Computed values

## V3Ru4Ga (No. 47)
r2SCAN results
magnetic moment: 0.2 μB/atom

## VRhAl5 (No. 123)
r2SCAN results
magnetic moment: 0.3 μB/atom

## K2PuNb3O12 (No. 166)
r2SCAN results
magnetic moment: 0.0 μB/atom

## URuGa5 (No. 123)
r2SCAN results
magnetic moment: 0.0 μB/atom

## CeRu2B2 (No. 70)
r2SCAN results
magnetic moment: 0.0 μB/atom

## Fr2OsBrClF4 (Fmm2)
r2SCAN results
magnetic moment: 0.0 μB/atom

## AuIn2PuO8 (No. 12)
r2SCAN results
magnetic moment: 0.0 μB/atom

## CoNiAs2 (No. 164)
r2SCAN results
magnetic moment: 0.0 μB/atom

## HfTiMn2 (P4/mmm)
r2SCAN results
magnetic moment: 0.9 μB/atom

## MnAu2 (No. 139)
r2SCAN results
magnetic moment: 1.4 μB/atom
observed: saturation moment per atom = 1.13 μB (tetragonal, in a saturating field, field-induced ferromagnetic state, fields up to 300 kOe, pulsed-field magnetization)

## RbPdRhF6 (Imma)
r2SCAN results
magnetic moment: 0.0 μB/atom

## LaCeH2Cl4 (No. 187)
r²SCAN+rVV10 results
magnetic moment: 0.0 μB/atom

## Zr5V5Si6 (Amm2)
r2SCAN results
magnetic moment: 0.1 μB/atom

## Mg2CoGe (No. 194)
r2SCAN results
magnetic moment: 0.0 μB/atom

## AgSc2PuO8 (No. 12)
r2SCAN results
magnetic moment: 0.0 μB/atom

## Pd5Pt7 (No. 12)
r2SCAN results
magnetic moment: 0.4 μB/atom